Calculated properties

iodine monochloride [P2₁/c]
functional: r2SCAN+rVV10
ΔE_f: -0.3 eV/atom
expt.: formation enthalpy -35 kJ/mol (monoclinic)

Mg₆RhSb₂ [P6̄2m]
functional: r2SCAN
ΔE_f: -0.4 eV/atom

Ni₅Pt₄ [I4/mmm]
functional: r2SCAN
ΔE_f: -0.1 eV/atom

CaLa₂ZrO₆ [R3̄]
functional: r2SCAN
ΔE_f: -3.6 eV/atom